DFT results

Within HSEsol, ordered Sc0.25Al0.75N (space group Pm-3m, no. 221) is found to have a calculated E_g (direct) of 3.334 eV.